Simulation summary

crystal; space group; system; functional; remark; E_vac − EF [eV]
SrO₄Cl₂; -; neutral strontium monovacancy (V_{Sr}) in a sheet, supercell of 28 atoms; r2SCAN; -; 4.77
(110) CsCl-type VRu surface; -; 8.4 Å thick film; HSE06; -; 4.70
(100) orthorhombic In₄GeS₃ surface; Pmmn; 11.1 Å thick film; HISS; doubtful: this k-mesh is coarse for a metal; 3.66
(010) orthorhombic cobalt nickel germanide CoNiGe₂ surface; Pmn2₁; 15.9 Å thick film; AM05; -; 4.44
AuInSn; F-43m; (110) surface, 9.3 Å film; HSEsol+SOC; doubtful; 4.40
Cr2CoB2; P4/mbm; (101) surface, 5.2 Å film; r2SCAN; -; 4.10
(100) orthorhombic rhodium silicide Rh₂Si surface; Pnma; 8.0 Å thick film; PBEsol; -; 4.60
TaW; Fd-3m; (311) surface, 3.9 Å film; r2SCAN; -; 3.77
(100) orthorhombic Co₃NiSiGe surface; Pmn2₁; 3.7 Å thick film; r2SCAN; -; 4.53
(110) tetragonal Pt-Pd-Zn compound Pt₄Pd₄Zn surface; I4/mmm; 17.4 Å thick film; LDA; -; 5.51
WReSe4; Pmmn; sheet, 1 layer; LDA; -; 4.50
(110) tetragonal Ca-Ag-Zn compound Ca₃Ag₂Zn surface; P4/mmm; 10.2 Å thick film; r2SCAN+SOC; -; 2.92